Calculated properties

compound; symmetry; method; lowest optical phonon at the zone centre (negative if imaginary) [cm⁻¹]
trigonal Te; P3121; DFT (PBE); 80.80